First-principles data

baddeleyite-type HfO₂, C_O center, on the O site with 3 Hf neighbours at a mean 2.08 Å, net spin 0 μB at charge +6 and 1 μB at charge +5 by HISS (remark: it has rearranged away from the named sites; one charge is never the lowest (negative U); an unsure charge correction; such values missed their lab check) => lattice relaxation energy in charge state +6, starting from the relaxed structure of charge state +5 2.34 eV, Huang–Rhys factor in charge state +6, starting from the geometry of charge state +5 56, effective harmonic phonon energy of the q = +6 potential energy curve in the +6/+5 configuration coordinate diagram 39 meV, lattice relaxation energy in charge state +5, starting from the relaxed structure of charge state +6 1.85 eV, Huang–Rhys factor in charge state +5, starting from the geometry of charge state +6 40, effective harmonic phonon energy of the q = +5 potential energy curve in the +6/+5 configuration coordinate diagram 43 meV
the gas-phase dissociative ionization e⁻ + AlMe2(OH) → AlMe2⁺ + OH + 2 e⁻ by ωB97M-V//ωB97X-D3(BJ) (remark: not checked against measurements) => 0 K thermochemical threshold energy 11.67 eV